Computed values

Calculations on W2Mo2S7Se in #8 ((100) biaxial strain, ε = +1.2%) with GFN1-xTB (tight binding) (remark: doubtful) yield a hole effective mass (harmonic mean over directions) of 1.121 m_0.